Task: estimate the DFT-r2SCAN result for the Ba-Cu-Zn compound Ba₃Cu₃Zn₈ (space group Immm, No. 71).
Answer: resistivity times mean free path along worst axis 26.3 ×10⁻¹⁶ Ω m²

Q: What does DFT-r2SCAN give for the palladium gold antimonide Pd₆Au₃Sb (space group P2₁/m, No. 11)?
A: The resistivity times mean free path along worst axis is 21.3 ×10⁻¹⁶ Ω m².

Q: What does DFT-r2SCAN give for the hafnium titanium palladium phosphide Hf₂TiPd₄P₄ (space group Pm, No. 6)?
A: The resistivity times mean free path along worst axis is 302 ×10⁻¹⁶ Ω m².

Task: estimate the DFT-r2SCAN result for the lanthanum hafnium rhodium arsenide La₂HfRh₄As₃ (space group P4̄m2, No. 115).
Answer: resistivity times mean free path along worst axis 45.1 ×10⁻¹⁶ Ω m²

Task: estimate the DFT-r2SCAN result for Sr3In3Al2 (space group C2/m).
Answer: resistivity times mean free path along worst axis 29.6 ×10⁻¹⁶ Ω m²

Task: estimate the DFT-r2SCAN result for the La-Y-Ga compound LaY₃Ga₄ (space group P4/mmm, No. 123).
Answer: resistivity times mean free path along worst axis 20.8 ×10⁻¹⁶ Ω m²

Task: estimate the DFT-r2SCAN result for the Mn-Pd-Au compound MnPdAu₂ (space group P4/mmm, No. 123).
Answer: resistivity times mean free path along worst axis 36.5 ×10⁻¹⁶ Ω m²

Q: What does DFT-r2SCAN give for HfPt2Au (space group P4/mmm)?
A: The resistivity times mean free path along worst axis is 29.6 ×10⁻¹⁶ Ω m².

Task: estimate the DFT-r2SCAN result for Ti4InC2Bi (space group P-6m2).
Answer: resistivity times mean free path along worst axis 103 ×10⁻¹⁶ Ω m²

Q: What does DFT-r2SCAN give for Ag6AlF8 (space group P-3m1)?
A: The resistivity times mean free path along worst axis is 126 ×10⁻¹⁶ Ω m².

Task: estimate the DFT-r2SCAN result for the Ba-Ca-Rh compound BaCa₃Rh (space group P6₃/mmc, No. 194).
Answer: resistivity times mean free path along worst axis 63.2 ×10⁻¹⁶ Ω m² and spin polarisation of current -20 %

Task: estimate the DFT-r2SCAN result for V2MnPd9 (space group P4/mmm).
Answer: resistivity times mean free path along worst axis 31.8 ×10⁻¹⁶ Ω m²

Task: estimate the DFT-r2SCAN result for the strontium iridium indium nitride Sr₂IrInN (space group P4/mmm, No. 123).
Answer: resistivity times mean free path along worst axis 15.0 ×10⁻¹⁶ Ω m²

Q: What does DFT-r2SCAN give for the Mg-In-Sn compound Mg₄InSn₃ (space group Pmmm, No. 47)?
A: The resistivity times mean free path along worst axis is 10.5 ×10⁻¹⁶ Ω m².

Q: What does DFT-r2SCAN give for HfMo2Mn9 (space group Cm)?
A: The resistivity times mean free path along worst axis is 40.8 ×10⁻¹⁶ Ω m² and the spin polarisation of current is -13 %.

Q: What does DFT-r2SCAN give for the Ti-Co compound Ti₃Co₂ (space group P4/mmm, No. 123)?
A: The resistivity times mean free path along worst axis is 19.3 ×10⁻¹⁶ Ω m² and the spin polarisation of current is 37 %.